DFT results

When substrate-free 1L h-BN with one adsorbed Au atom is calculated with r²SCAN+rVV10, the charge state with the lowest formation energy at midgap E_F is 0.00 e.
When the gas-phase dissociative electron attachment e⁻ + Ge(NCO)4 → Ge(NCO)3⁻ + NCO is calculated with B2GP-PLYP-D3(BJ)//ωB97X-D3(BJ) (remark: not checked against measurements), the thermodynamic threshold energy at 0 K is 0.29 eV.
When the gas-phase reaction SEt2 → SHEt + C2H4 is calculated with PBE0-D3(BJ) (remark: not checked against measurements), the reaction enthalpy at 298 K is 106.6 kJ mol⁻¹ and the ΔrS(298 K, 1 bar) is 165 J/(mol K).
When a single interstitial K atom in a-GeO2 (q = +1, midgap Fermi level, mean over the most stable site in each supercell) is calculated with r²SCAN (remark: not checked against measurements; a learned potential made the glass), the insertion energy relative to bulk K is -3.96 eV and the E_sol vs. isolated K atom is -4.80 eV.
When Ti lattice-matched in-plane to an Pt(110) substrate (2 atomic layers thick) is calculated with r²SCAN+rVV10 (remark: the program warned about an electronic state; the slab's magnetism may be an artefact), the Φ is 3.24 eV, the nearest-neighbour distance between first-layer atoms and substrate Pt atoms is 2.64 Å, the q_Bader per atom (first layer) is 0.88 e, the absolute Hirshfeld spin moment per atom of the top layer is 0.06 Bohr magnetons and the top-layer ε_d relative to E_F is 0.99 eV.
When amorphous indium gallium zinc oxide (In:Ga:Zn = 2:3:1 in atomic ratio) with interstitial hydrogen (model 1 (174 atoms/cell), Fermi level at E_C, reservoir ½H2) is calculated with r²SCAN (remark: a learned potential made the glass; the activation energy is too high, to judge by measurements), the E_f + E_m (lowest formation energy, long-range migration barrier), q = +1 is 0.33 eV.
We ran r²SCAN + Landauer transport on C at the (11-23)[1-100] symmetric tilt grain boundary in hcp Ru (interstitial segregant, 1.21 atoms/nm² of boundary) (remark: this method missed its lab check on pure metals' clean boundaries; may not be converged) and found that its Δγ_GB (specific resistance change from the clean GB) is -0.034 fΩ m², its area-specific resistance is 0.616 fΩ m², its R̄ is 51.8 % and its areal Landauer conductance is 0.8406 ×10¹⁵ S/m².
We ran transition-state theory on optB88-vdW//r²SCAN+rVV10 on HfI4 adsorbed on a full inhibitor layer of aniline (bound by aniline → C6H6N* + ½ H2; 2.0 per nm²), less one molecule per cell, on bare W(110) (1.48 nm² cell) (remark: not checked against measurements; with estimated vibrations) and found that its activation energy of non-dissociative desorption at 250 °C (Arrhenius) is 3.97 eV, its log10 k_des (k_des in s⁻¹) for desorption of the intact molecule at 150 °C is -28.5, its log10 k_des (k_des in s⁻¹) for desorption of the intact molecule at 250 °C is -19.5 and its log10 k_des (k_des in s⁻¹) for desorption of the intact molecule at 350 °C is -13.3.
We ran PBE0-D3(BJ)/SMD//B3LYP-D4 on the aqueous cleavage of the In-O bond of In(OH)2(H2O)-OSn(OH)3 (a cluster model of an oxide of In, Ga, Zn or Sn, such as IGZO or ITO) by oxalic acid (3 additional explicit water molecules, 1 M etchant, pathway in which the metal first binds the incoming group) (remark: this method missed its lab check; includes the metal's uptake of water; the metal may hold too few waters; forms with a further bridge, which can be much lower, were left out) and found that its Gibbs free energy of the reactant complex relative to the separated reactants at 25 °C is -20.3 kJ mol⁻¹, its free energy of the In–O bond-forming transition state TS1 relative to the isolated reactants at 25 °C is 26.9 kJ mol⁻¹, its G_rel of the 1st intermediate (intact bond, new metal-bound group other than H2O, T = 25 °C, referenced to separated reactants) is -57.8 kJ mol⁻¹, its Gibbs free energy of the second intermediate (bond intact, new non-water ligand on the metal) relative to the separated reactants at 25 °C is -67.9 kJ mol⁻¹, its free energy at 25 °C of the third activated complex (cleavage of the In-O bond) with the separated reactants taken as zero is -19.5 kJ mol⁻¹ and its G(product complex) − G(separated reactants) at 25 °C is -30.3 kJ mol⁻¹.
When an isolated Ir adatom on Rh(111) under 1.5% biaxial compressive strain is calculated with RPBE (remark: not checked against measurements; functionals disagree on its spin), the surface migration energy by the hopping mechanism, easiest direction is 0.193 eV.
We ran DD-PBE0 on HSE06 geometries on Ni_{i} in 4H-carborundum (4H polytype, charge +1, spin 1/2, about Cs symmetry, nucleus: C with 4 Si at 1.85 to 2.06 Å and 1 Ni at 1.90 Å, 1.9 Å from the atom with the most spin) and found that its isotropic ¹³C hyperfine coupling constant is 12.9 MHz, its axial component b of the carbon-13 hyperfine tensor (A∥ = a + 2b) is 16.0 MHz and its atomic spin population (Voronoi partitioning) is 0.161 electrons.
We ran optB88-vdW on rev-vdW-DF2 geometries on an ordered monolayer of the amine C12H27N (R-NH2 → RNH2*, R = dodecyl) on bare Cu2O(111) (3.23 molecules per nm², 1 per cell) (remark: not checked against measurements; a non-stoichiometric surface may be more stable; includes a rearrangement of the surface) and found that its reaction energy per molecule relative to the uncoated surface and gas-phase molecules (negative = favorable) is -2.99 eV.
When atomic O adsorbed on TiN(111), with a full layer of O in the places of the next N (coverage 1.08 per nm²) is calculated with r²SCAN+rVV10 (remark: an idealized termination; a bond of the surface opens), the net charge of the adsorbed species by Bader partitioning is -0.84 e, the Δφ upon adsorption is 0.57 eV and the adsorbate spin magnetic moment from Hirshfeld partitioning (absolute value) is 0.00 Bohr magnetons.
When the gas-phase dissociative electron attachment e⁻ + AlCl3(NCMe) → AlCl3⁻ + MeCN (NCMe: acetonitrile) is calculated with PBE0-D3(BJ)//ωB97X-D3(BJ) (remark: not checked against measurements), the thermodynamic threshold energy at 0 K is -0.19 eV.
When an interstitial O2 molecule in amorphous In-Ga-Zn oxide (In:Ga:Zn = 1:2:1) (charge -1, as a superoxide ion, with O bonded to Ga at 2.03 Å, In at 2.40 Å, and O bonded to no metal) is calculated with r²SCAN (remark: a learned potential made the glass), the d_O–O is 1.335 Å, the largest harmonic vibrational wavenumber with only the defect atoms free to move is 1144 cm^-1 and the mean atoms-in-molecules (AIM) charge of that oxygen is -0.39 e.
When the removal of O2CH from gaseous BCl2(O2CH) to leave BCl2 is calculated with CCSD(T)//ωB97X-D3(BJ) (remark: not checked against measurements), the dissociation energy at 0 K is 5.71 eV.
When Sn solute at the Σ5(210)[001] STGB in fcc Ir (one segregated atom for every 0.83 nm² of boundary) is calculated with r²SCAN (remark: only its sign was checked against measurements; the fracture surfaces are metastable), the ΔW_sep per solute atom (Rice-Wang), solute at the most stable site of either fracture surface, negative for embrittlement is -2.17 eV and the change in ideal work of separation per area, solute in its most stable free-surface site on either side is -0.42 J m⁻².
We ran r²SCAN+rVV10 on the etch step (*Si)3SiCl + HF(g) → (*Si)3SiF + HCl(g) (HF replacing Cl) on Cl-terminated Si(111) (one Cl per surface Si atom) (simulation box with 1.15 nm² in-plane area) and found that its equilibrium length of the product's new Si-F bond is 1.61 Å.
We ran r²SCAN on an In atom (with a share of the trapped electrons; neighbours O at 2.13, 2.28 and 2.31 Å; nearest metal In at 3.19 Å; 3.54 Å from the defect) at interstitial H (charge -1; as a hydroxyl; nearest metals Zn at 2.4 Å, Zn at 2.5 Å, In at 2.7 Å, In at 2.7 Å and In at 3.5 Å) in amorphous In-Zn oxide (In:Zn = 5:1) (remark: a learned potential made the glass; it may ionize in a larger cell; metals trap two of the electrons, and in HSE06 such forms are almost never as stable as charge +1; includes a lasting rearrangement of the glass) and found that its gain ΔN_s in sphere-integrated s-state occupation, referenced to the same atom in the defect-free system is 0.22.
When an O atom (bonded to 1 Ga and 3 Zn; 2.87 Å from the defect) at an O vacancy (charge 0; the missing O was bonded to 2 Ga and 1 Zn; nearest metals Ga at 1.4 Å, Ga at 1.4 Å, Zn at 2.1 Å, In at 3.1 Å and Zn at 3.2 Å) in a-InGaZnO (In:Ga:Zn = 1:1:2) is calculated with HSE06 on r²SCAN geometries (remark: such values missed their lab check; a learned potential made the glass), the oxygen-17 quadrupolar coupling C_Q is -2.69 MHz.
When Zn on Ga's site next to Zn on Ga's site in InGaZnO4 (space group P2/m) (Ga and Zn ordered in rows, charge 0, spin 1, about C2h symmetry, nucleus: O with 1 Ga at 1.88 Å and 3 Zn at 1.95 to 2.20 Å, 2.8 Å from the atom with the most spin, mean of 4 alike) is calculated with DD-PBE0 on HSE06 geometries, the ¹⁷O isotropic hyperfine coupling constant is -1.95 MHz, the electron–nuclear dipolar coupling constant T for ¹⁷O (A∥ = A_iso + 2T) is -2.98 MHz, the electric quadrupole interaction constant eQV_zz/h of O-17 is 3.81 MHz and the atomic spin population (Voronoi partitioning) is 0.030 electrons.
We ran GGA-PBEsol on Cu-segregated Ru(0001)/TaN(0001) coincidence interface, with TaN in the WC prototype and Ta-terminated (Γ = 1/1.01 atoms/nm², 16:13 interface supercell, twisted by 13.9°, TaN lattice strained 2.2% and 2.2%) (remark: not checked against measurements; an idealized interface, with no sites tried inside the TaN) and found that its E_seg,min (from a bulk Ru substitutional site, negative if bound) is -0.75 eV.
When an amorphous HfO2 surface with a starting OH density of 6.7 nm⁻², of which 0.8 nm⁻² has been replaced by chlorine (periodic surface cell, 1.20 nm² in area) is calculated with HSE06//r²SCAN+rVV10 (remark: one patch of a glass that a learned potential made), the valence band maximum of the slab's upper half relative to vacuum is -7.00 eV and the local LUMO energy in the slab's upper half (vacuum level as zero) is -1.60 eV.
When gas-phase ligand exchange between TaI5 and BH3 to form TaHI4 and BH2I is calculated with ωB97M-V//ωB97X-D3(BJ) (remark: not checked against measurements), the enthalpy of reaction at 298 K is 15.9 kJ mol⁻¹, the reaction Gibbs energy Δ_rG at 100 °C and 1 bar is 4.3 kJ mol⁻¹, the reaction Gibbs energy Δ_rG at 200 °C and 1 bar is 0.9 kJ mol⁻¹, the reaction Gibbs energy Δ_rG at 300 °C and 1 bar is -2.6 kJ mol⁻¹ and the reaction Gibbs energy Δ_rG at 400 °C and 1 bar is -6.2 kJ mol⁻¹.
When the reaction GeH4(g) → GeH3* + H* (dissociative adsorption; GeH3 goes to the Ge atom and H to the Si atom) at the two atoms of one dimer (bare Ge and bare Si) on clean Ge(001)-2×1 (2.56 nm² cell) is calculated with transition-state theory on r²SCAN+rVV10 (remark: this method missed its lab check on barriers), the log10 of the rate in s⁻¹ per unoccupied site for gas-phase reactant at 1 Torr crossing the barrier at 300 °C is 2.5, the log10 of the rate in s⁻¹ per unoccupied site for gas-phase reactant at 1 Torr crossing the barrier at 400 °C is 2.6, the log10 of the rate in s⁻¹ per unoccupied site for gas-phase reactant at 1 Torr crossing the barrier at 500 °C is 2.7, the log10 k (s⁻¹) for barrier crossing from the adsorbed state, 300 °C is 8.7, the log10 k (s⁻¹) for barrier crossing from the adsorbed state, 400 °C is 9.2 and the log10 k (s⁻¹) for barrier crossing from the adsorbed state, 500 °C is 9.6.
When wurtzite AlN with Sb on 25% of the cation sites (stress-free, one quasi-random Al36Sb12N48 cell) is calculated with r²SCAN, the longitudinal sound velocity v_33^D is 8.14 km/s.
When a regular O atom near the interface of amorphous Al2O3 on ZnO(11-20) (1.7 Å into the amorphous Al2O3 from interface 1, total charge +1, reaction: O-H → H on another O, sought towards the channel's middle) is calculated with HISS (remark: one path at one site in one model; not checked against measurements), the forward energy barrier is 0.26 eV, the activation energy of the reverse reaction is 0.12 eV and the energy of reaction (final minus initial state) is 0.14 eV.
When the gas-phase dissociative ionization e⁻ + PH(tBu) → P(tBu)⁺ (rearranged) + H + 2 e⁻ is calculated with B2GP-PLYP-D3(BJ)//ωB97X-D3(BJ) (remark: not checked against measurements), the thermodynamic threshold energy at 0 K is 10.33 eV.
When the band of the Al-N stretch of NH bonded to Al and Hf (mixed with the motion of the slab's own bonds; one mode per cell) at the reacting site after the step N-H* + Hf(NEtMe)4 → N-Hf(NEtMe)3* + HNEtMe on AlN(10-10), with one NH2 on each top Al and one H on each top N (0.9 nm² cell) is calculated with rev-vdW-DF2 (remark: the product may have lower forms), the avg. bond length (stretching bonds) is 1.831 Å.
We ran a collision-limit estimate on r²SCAN-D4//PBE0-D3(BJ) on the gas-phase reaction Pd(acac)2 → Pd(acac) + acac (acac: acetylacetonato) (remark: not checked against measurements) and found that its common logarithm of an upper bound on the high-pressure-limit rate constant in s⁻¹ at 200 °C is -18.4, its common logarithm of an upper bound on the high-pressure-limit rate constant in s⁻¹ at 300 °C is -11.3 and its common logarithm of an upper bound on the high-pressure-limit rate constant in s⁻¹ at 400 °C is -6.3.
We ran LAK on r²SCAN geometries on InP (F-43m) with 6.25% of the P atoms replaced by Si (1.2×10²¹ cm⁻³) (neutral dopants in a periodic supercell, lattice constants fixed at the undoped r2SCAN+rVV10 values, without SOC) (remark: not checked against measurements) and found that its E_V − E_F (undoped host with the same number of holes in jellium) is 0.256 eV.
When the gas-phase ion-pair formation e⁻ + SiH2(NCMe) → SiH2⁻ + MeCN⁺ + e⁻ (NCMe: acetonitrile) is calculated with CCSD(T)//ωB97X-D3(BJ) (remark: not checked against measurements), the thermodynamic threshold energy at 0 K is 11.89 eV.